Simulation summary

monoclinic Ba2NpTaO6 (C2/m); r2SCAN+U; magnetic moment per atom: 0.00 μB per atom
rutile CrO2 (P42/mnm); r2SCAN+U; magnetic moment per atom: 0.67 μB per atom [measured: saturation moment per atom 0.67 μB (approximate)]
rhombohedral Na3CrH6 (R-3); r2SCAN; magnetic moment per atom: 0.30 μB per atom
NaCr2Cl6 (C2/m); r2SCAN+U; magnetic moment per atom: 0.78 μB per atom